DFT results

With PBEsol, we obtain for MnCoPd3Ni3 (P-4m2) (+1.5% biaxial strain in the (100) plane) a total magnetic moment per atom of 1.06 μB/atom.
With PW91, we obtain for Mn3Co3GaGe (P4mm) a total magnetic moment per atom of 1.17 μB/atom.
With revPBE, we obtain for tetragonal FeTi2CSn (P4/mmm, No. 123) (remark: not the ground state) a total magnetic moment per atom of 0.40 μB/atom.
Calculations on trigonal Mn2ZnTe3 (P-3m1, No. 164) (uniaxially strained by -1% along [0001]) with PBE yield a total magnetic moment per atom of 1.38 μB/atom.
With LDA (VWN), we obtain for cubic CuCoNi2 (F-43m, No. 216) a total magnetic moment per atom of 0.64 μB/atom.
Calculations on tetragonal Pb2BiVO6 (P4/mmm, No. 123) (under 6 GPa) with HSE06 (remark: not the ground state) yield a total magnetic moment per atom of 0.11 μB/atom.
With HSE06, we obtain for orthorhombic NaFeHf2O6 (Amm2, No. 38) (remark: not the ground state) a total magnetic moment per atom of 0.50 μB/atom.
Calculations on α′-NaV2O5 (under 12 GPa) with PBEsol yield a total magnetic moment per atom of 0.00 μB/atom.